Calculated properties

compound, space group, functional, density of electronic states at ε_F [per eV per atom]
MoW6V, "Cmmm, No. 65", r2SCAN meta-GGA, 0.40
Rh3La2Ge5, "Ibam, No. 72", r2SCAN meta-GGA, 0.45
Au6Ba14N3, "P3m1, No. 156", r2SCAN meta-GGA, 0.55
GaPt2MgBa, "I-4m2, No. 119", r2SCAN meta-GGA, 0.46
AlGaY, "Pnma, No. 62", r2SCAN meta-GGA, 0.56
Ga11AuBa, "C2/m, No. 12", r2SCAN meta-GGA, 0.34
Ni2Co3Fe3, "Immm, No. 71", r2SCAN meta-GGA, 0.43
La3Pd4Ga4, Immm, r2SCAN meta-GGA, 0.69
PdLa6Te5, "C2/m, No. 12", r²SCAN+rVV10, 0.52
In5PdCe, "P4/mmm, No. 123", r2SCAN meta-GGA, 0.54
Pu2CuLiS5, "Cmc2_1, No. 36", r2SCAN meta-GGA, 0.63
Ga2InCa5, "I4/mcm, No. 140", r2SCAN meta-GGA, 0.55
Zn6PtIr, "Pmm2, No. 25", r2SCAN meta-GGA, 0.29
Y8Ge3PS4, "R-3m, No. 166", r2SCAN meta-GGA, 0.17
Rb6AsF12, "R-3, No. 148", r2SCAN meta-GGA, 0.61
Sc2Pt12Ge7, P-6, r2SCAN meta-GGA, 0.26
SmAgAs2, P4/nmm, r2SCAN meta-GGA, 0.20
BaSi6, "Cmcm, No. 63", r2SCAN meta-GGA, 0.34
Ba2Mg2Al15, R-3m, r2SCAN meta-GGA, 0.36
Ti5CsTe8, "C2/m, No. 12", r²SCAN+rVV10, 0.38
Cr2PtO6, "Pnnm, No. 58", r²SCAN+U, 0.15
ZnPtBaGe2, "I-4m2, No. 119", r2SCAN meta-GGA, 0.38
Pt5Fe2Mn, "Cmmm, No. 65", r2SCAN meta-GGA, 0.52
IrRuNi, "Imm2, No. 44", r2SCAN meta-GGA, 0.86
Sn4Ru4Sr3, "I-43m, No. 217", r2SCAN meta-GGA, 0.67
Co3NiAlGe3, R3, r2SCAN meta-GGA, 0.16
SrIrSn3, I4mm, r2SCAN meta-GGA, 0.33
Ba5GeSi2, I4/mcm, r2SCAN meta-GGA, 0.35
Al5CuY3, "P-62m, No. 189", r2SCAN meta-GGA, 0.47
Sc4GeSbSe2, "P2/m, No. 10", r2SCAN meta-GGA, 0.27
Al13Fe4, "C2/m, No. 12", r2SCAN meta-GGA, 0.27
MgHf3Ru2, P4/mmm, r2SCAN meta-GGA, 0.24